rhombohedral LaAlO3 (R-3c), Cu on Al's site, charge -2, atom: Al with 6 O at 1.80 to 1.93 Å, 3.9 Å from the defect
functional: r²SCAN ΔSCF
remark: such values missed their lab check, which had only other elements
Al 2p core-level shift relative to the perfect crystal: -0.49 eV
initial-state Al 2p binding-energy shift with respect to the pristine crystal: -0.43 eV
final-state contribution to the Al 2p core-level shift relative to the perfect crystal: -0.06 eV